Computed values

crystal; method; remark; shortest bond from adsorbate Ru to surface Ru [Å]; shortest bond from adsorbate C to surface Ru [Å]; shortest bond from adsorbate H to surface Ru [Å]; longest Ru-C bond length within the adsorbate [Å]; longest C-C bond length within the adsorbate [Å]; longest C-H bond length within the adsorbate [Å]
Ru(cyclo[CCH₂CH₂CHCHCH₂CH₂CH])(CO)₃ on Ru(0001); rev-vdW-DF2; a ligand is bound by another atom than usual; 2.64; 2.05; 1.81; 2.14; 1.56; 1.17